r2SCAN gives an Al–B defect pair (Al$_{\mathrm{Si}}$–B$_{\mathrm{Si}}$) in 3C-SiC in F$\bar{4}$3m (3C, q = 0, Cs symmetry) a mean B–C distance (defect B to 3 C neighbours) of 1.652 Å and a total spin moment m$_{spin}$ of 0 Bohr magnetons.